First-principles data

Ca4IrO6 (space group R-3c) by r²SCAN+D3(BJ)-ATM => calculated widest gap near the Fermi level 2.780 eV, calculated gap between filled and empty levels 0.000 eV
SrInGeH (space group P3m1, #156), neutral vacant strontium site, 36-atom supercell by HISS => calculated widest gap near the Fermi level 0.870 eV, largest spin moment on one atom 0.231 μB